Computed values

According to r2SCAN with spin–orbit coupling, AcMgH5 [Cmcm] has a r2SCAN gap with the coupling of 2.39 eV.

At the hybrid DFT (HSE06) level, monoclinic LaAcS₄ [Cm] shows a calculated band gap of 2.96 eV.

According to DFT (r2SCAN), monoclinic PdIrO₄ [P2/m] has an elastic constant (C11) of 241 GPa, an elastic constant (C12) of 116 GPa, an elastic constant (C13) of 190 GPa, an elastic constant (C22) of 388 GPa, an elastic constant (C23) of 150 GPa and an elastic constant (C33) of 294 GPa.

According to r2SCAN+rVV10, triclinic MnC₁₂N₄H₈Se₂Cl₂ [P1̄] has a bulk over shear modulus of 2.16, a longitudinal sound speed of 3.47 km/s, a transverse sound speed of 1.86 km/s, a mean sound speed of 2.08 km/s, a Debye temperature of 269 K and a minimum lattice thermal conductivity of 0.76 W/(m K).

At the DFT (r2SCAN) level, Ce3Pm4YN8 [R-3m] shows a nearest neighbours (Ce–N) of 2.50 Å, a nearest neighbours (Y–N) of 2.50 Å and a nearest neighbours (Pm–N) of 2.55 Å.

At the DFT (r2SCAN) level, monoclinic La₃Ce₂PuN₆ [C2/m] shows an energy of formation of -1.59 eV per atom.

According to DFT (r2SCAN), cubic thallium [Im3̄m] has a states at the Fermi level per eV per atom of its element (Tl 6s) of 0.095 and a states at the Fermi level per eV per atom of its element (Tl 6p) of 0.34.

According to DFT (r2SCAN), rhombohedral HfZr₃Fe₈ [R3m] has a volume of 14.8 Å³ per atom.